Compound; Functional; Remark; BDE at 0 K [eV]
gas-phase dissociation GeCl2(PMe3) → GeCl(PMe3) + Cl; r2SCAN-D4//ωB97X-D3(BJ); not checked against measurements; 3.95
gas-phase dissociation SnHMe → SnH + CH3; B2GP-PLYP-D3(BJ)//ωB97X-D3(BJ); not checked against measurements; 2.26
gas-phase dissociation AlMe(nBu) → Al(nBu) + CH3; ωB97M-V//ωB97X-D3(BJ); not checked against measurements; 1.83
the gas-phase dissociation MoFCl → MoCl + F; ωB97M-V//ωB97X-D3(BJ); not checked against measurements; 5.10
dissociation of SeOCl₂ into SeCl₂ and O in the gas phase; PBE0-D3(BJ)//ωB97X-D3(BJ); not checked against measurements; 3.65
the gas-phase dissociation Ga(O)Me → GaO + CH3; PBE0-D3(BJ)//ωB97X-D3(BJ); not checked against measurements; 2.83
dissociation of HfCl₂Br into HfClBr and Cl in the gas phase; B2GP-PLYP-D3(BJ)//ωB97X-D3(BJ); not checked against measurements; 5.21
gas-phase dissociation AlMe(CF3) → Al(CF3) + CH3; PBE0-D3(BJ)//ωB97X-D3(BJ); not checked against measurements; 1.95